First-principles data

We ran r2SCAN meta-GGA on the (010) facet of monoclinic Na3 O4 Sb1 (P2/c, No. 13) (Na-terminated, with Na and 2 O beneath, from the bulk band edges) and found that its electron affinity is 1.88 eV.